DFT results

| formula | system | functional | remark | result |
|---|---|---|---|---|
| amorphous In-Ga oxide (In:Ga = 3:1) | In atom (with a share of the trapped electrons; neighbours O at 2.04, 2.10, 2.12, 2.24 and 2.37 Å; nearest metal Ga at 3.12 Å; 2.25 Å from the defect) at an O vacancy (charge 0; the missing O was bonded to 2 In and 2 Ga; nearest metals Ga at 1.7 Å, In at 2.3 Å, Ga at 2.4 Å, In at 2.5 Å and Ga at 3.5 Å) | r²SCAN ΔSCF | not checked against measurements; a learned potential made the glass; the structure isn't a minimum in HSE06; it may ionize in a larger cell | core-level In 3d binding-energy shift (relative to its element's mean in the defect-free film) -0.20 eV |
| amorphous indium gallium zinc oxide with an atomic ratio of In:Ga:Zn = 3:1:1 | In atom (neighbours O at 2.06, 2.08, 2.29 and 2.35 Å; H at 1.75 Å; nearest metal Zn at 3.14 Å; 1.75 Å from the defect) at an O vacancy holding one H (charge -1; as H on metal; the missing O was bonded to 4 In; nearest metals In at 2.1 Å, In at 2.1 Å, In at 2.5 Å, In at 2.6 Å and In at 2.8 Å) | HSE06 ΔSCF on r²SCAN geometries | not checked against measurements; a learned potential made the glass; it may ionize in a larger cell; metals trap two of the electrons, and in HSE06 such forms are almost never as stable as charge +1; without the cell's charged background, about 0.2 eV higher per unit of positive charge | core-level In 3d binding-energy shift (relative to its element's mean in the defect-free film) -0.03 eV |
| amorphous InGaZnO4 generated with a cooling rate of 3 K/ps | In atom (with a share of the trapped electrons; neighbours O at 2.22, 2.22, 2.25, 2.50 and 2.58 Å; nearest metal In at 2.86 Å; 1.9 Å from the defect) at an O vacancy (charge 0; the missing O was bonded to 2 In and 2 Zn; nearest metals In at 1.9 Å, In at 1.9 Å, Zn at 2.2 Å, Zn at 2.3 Å and Ga at 3.4 Å) | HSE06 ΔSCF on r²SCAN geometries | not checked against measurements; a learned potential made the glass | core-level In 3d binding-energy shift (relative to its element's mean in the defect-free film) 0.27 eV |
| non-crystalline In2O3 | In atom (with a share of the trapped electrons; neighbours O at 2.08, 2.20, 2.23 and 2.27 Å; nearest metal In at 3.09 Å; 1.98 Å from the defect) at an O vacancy (charge 0; the missing O was bonded to 4 In; nearest metals In at 1.7 Å, In at 2.0 Å, In at 2.3 Å, In at 2.7 Å and In at 3.4 Å) | HSE06 ΔSCF on r²SCAN geometries | not checked against measurements; a learned potential made the glass | core-level In 3d binding-energy shift (relative to its element's mean in the defect-free film) -0.16 eV |
| amorphous In-Ga oxide (In:Ga = 2:1) | In atom (neighbours O at 2.09, 2.14, 2.14, 2.19, 2.30 and 2.49 Å; nearest metal Ga at 3.25 Å; 2.03 Å from the defect) at an O vacancy (charge +2; the missing O was bonded to 2 In and 1 Ga; nearest metals In at 2.0 Å, In at 2.1 Å, Ga at 2.4 Å, In at 2.9 Å and Ga at 3.4 Å) | r²SCAN ΔSCF | not checked against measurements; a learned potential made the glass; includes a lasting rearrangement of the glass; without the cell's charged background, about 0.2 eV higher per unit of positive charge | core-level In 3d binding-energy shift (relative to its element's mean in the defect-free film) 0.08 eV |
| amorphous indium gallium zinc oxide with an atomic ratio of In:Ga:Zn = 2:1:3 | nearest metal to an H on metal at an O vacancy holding two H (charge +2) | HSE06 ΔSCF on r²SCAN geometries | not checked against measurements; a learned potential made the glass; without the cell's charged background, about 0.2 eV higher per unit of positive charge; some sites include a lasting rearrangement of the glass | core-level In 3d binding-energy shift (relative to its element's mean in the defect-free film, mean over 4 sites where that is In) 0.27 eV; core-level In 3d binding-energy shift (relative to its element's mean in the defect-free film, lowest of 4 sites where that is In) 0.14 eV; core-level In 3d binding-energy shift (relative to its element's mean in the defect-free film, highest of 4 sites where that is In) 0.39 eV |
| amorphous In-Zn-O with In:Zn = 5:1 | In atom (neighbours O at 2.09, 2.15, 2.21, 2.24, 2.26 and 2.45 Å; nearest metal In at 3.15 Å; 2.52 Å from the defect) at an O vacancy (charge +2; the missing O was bonded to 3 In; nearest metals In at 2.3 Å, In at 2.5 Å, In at 3.2 Å, In at 3.6 Å and In at 3.7 Å) | LAK ΔSCF on r²SCAN geometries | not checked against measurements; a learned potential made the glass; includes a lasting rearrangement of the glass; without the cell's charged background, about 0.2 eV higher per unit of positive charge | core-level In 3d binding-energy shift (relative to its element's mean in the defect-free film) 0.31 eV |
| amorphous indium gallium zinc oxide with an atomic ratio of In:Ga:Zn = 3:2:1 | In atom (neighbours O at 2.02, 2.03, 2.06 and 2.14 Å; nearest metal In at 3.22 Å; 2.37 Å from the defect) at an O vacancy (charge +2; the missing O was bonded to 4 In; nearest metals In at 2.2 Å, In at 2.4 Å, In at 2.5 Å, In at 2.5 Å and In at 3.0 Å) | LAK ΔSCF on r²SCAN geometries | not checked against measurements; a learned potential made the glass; without the cell's charged background, about 0.2 eV higher per unit of positive charge | core-level In 3d binding-energy shift (relative to its element's mean in the defect-free film) 0.45 eV |
| amorphous indium gallium zinc oxide with an atomic ratio of In:Ga:Zn = 10:1:1 | In atom (with a share of the trapped electrons; neighbours O at 2.17, 2.21, 2.34, 2.51 and 2.58 Å; nearest metal In at 3.06 Å; 2.91 Å from the defect) at interstitial H (charge -1; as a hydroxyl; nearest metals In at 2.3 Å, Zn at 2.4 Å, In at 2.5 Å, In at 2.7 Å and In at 2.9 Å) | HSE06 ΔSCF on r²SCAN geometries | not checked against measurements; a learned potential made the glass; it may ionize in a larger cell; metals trap two of the electrons, and in HSE06 such forms are almost never as stable as charge +1; includes a lasting rearrangement of the glass; without the cell's charged background, about 0.2 eV higher per unit of positive charge | core-level In 3d binding-energy shift (relative to its element's mean in the defect-free film) -0.75 eV |
| amorphous indium gallium zinc oxide with an atomic ratio of In:Ga:Zn = 5:1:3 | In atom (with a share of the trapped electrons; neighbours O at 2.16, 2.24, 2.28, 2.31 and 2.34 Å; nearest metal In at 3.15 Å; 1.87 Å from the defect) at an O vacancy (charge 0; the missing O was bonded to 4 In; nearest metals In at 1.8 Å, In at 1.9 Å, In at 1.9 Å, In at 3.6 Å and In at 3.7 Å) | r²SCAN ΔSCF | not checked against measurements; a learned potential made the glass | core-level In 3d binding-energy shift (relative to its element's mean in the defect-free film) -0.13 eV |
| amorphous In-Ga-Zn oxide (In:Ga:Zn = 5:1:6) | In atom (with a share of the trapped electrons; neighbours O at 2.16, 2.23 and 2.29 Å; nearest metal Zn at 2.89 Å; 2.73 Å from the defect) at interstitial H (charge -1; as a hydroxyl; nearest metals Zn at 2.5 Å, Zn at 2.6 Å, Ga at 2.7 Å, In at 2.7 Å and In at 2.8 Å) | r²SCAN ΔSCF | not checked against measurements; a learned potential made the glass; it may ionize in a larger cell; metals trap two of the electrons, and in HSE06 such forms are almost never as stable as charge +1; includes a lasting rearrangement of the glass; without the cell's charged background, about 0.2 eV higher per unit of positive charge | core-level In 3d binding-energy shift (relative to its element's mean in the defect-free film) -0.24 eV |
| amorphous indium gallium zinc oxide with an atomic ratio of In:Ga:Zn = 4:1:1 | In atom (neighbours O at 2.12, 2.13, 2.15, 2.16 and 2.19 Å; H at 1.94 Å; nearest metal In at 2.98 Å; 1.94 Å from the defect) at an O vacancy holding one H (charge +1; as H on metal; the missing O was bonded to 4 In; nearest metals In at 2.1 Å, In at 2.3 Å, In at 2.5 Å, In at 2.6 Å and Ga at 3.3 Å) | HSE06 ΔSCF on r²SCAN geometries | not checked against measurements; a learned potential made the glass; without the cell's charged background, about 0.2 eV higher per unit of positive charge | core-level In 3d binding-energy shift (relative to its element's mean in the defect-free film) 0.19 eV |